* Cd5STe4 in Cm, As substituting for Te (site 4 of 4), 1 in 12: HSE06 computed largest eigenvalue gap in the neighborhood of the Fermi level 1.254 eV, computed highest occupied to lowest unoccupied eigenvalue gap 0.000 eV
* ordered Ga0.5Al0.5Sb in P-4m2, neutral antimony-on-gallium antisite defect (site 2 of 2), 48 atoms per supercell: HSE06 computed largest eigenvalue gap in the neighborhood of the Fermi level 0.244 eV, computed highest occupied to lowest unoccupied eigenvalue gap 0.000 eV
* Rb2KAs in P63/mmc, phosphorus-for-arsenic substitution, on 1 of 8 sublattice sites: r2SCAN computed largest eigenvalue gap in the neighborhood of the Fermi level 0.319 eV, computed highest occupied to lowest unoccupied eigenvalue gap 0.319 eV
* ordered Sn0.3Ge0.1Si0.6 in Cm, gallium-for-tin substitution (site 1 of 3), on 1 of 9 sublattice sites: HSE06 computed largest eigenvalue gap in the neighborhood of the Fermi level 0.450 eV, computed highest occupied to lowest unoccupied eigenvalue gap 0.000 eV
* HfNiGe in F-43m, neutral missing nickel atom, 24 atoms per supercell: HSE06 computed largest eigenvalue gap in the neighborhood of the Fermi level 0.214 eV, computed highest occupied to lowest unoccupied eigenvalue gap 0.214 eV
* Li4SSe in P4/mmm, N substituting for S, 1 in 4: RS-DDH (remark: doubtful) computed largest eigenvalue gap in the neighborhood of the Fermi level 2.186 eV
* ordered ZnSe0.75Te0.25 in I-42m, neutral zinc-on-tellurium antisite defect, 32 atoms per supercell: HSE06 (remark: doubtful: a hybrid seldom loses a moment, so this one has probably kept a false state from its start) computed largest eigenvalue gap in the neighborhood of the Fermi level 1.463 eV, computed highest occupied to lowest unoccupied eigenvalue gap 0.000 eV, total magnetization of the cell 0.000 Bohr magnetons, largest local spin magnetic moment μ_spin 0.000 Bohr magnetons
* stillwellite-type BaBAsO5, neutral missing oxygen atom (next to 1 As), 24 atoms per supercell: HSE06 computed largest eigenvalue gap in the neighborhood of the Fermi level 5.622 eV, computed highest occupied to lowest unoccupied eigenvalue gap 5.622 eV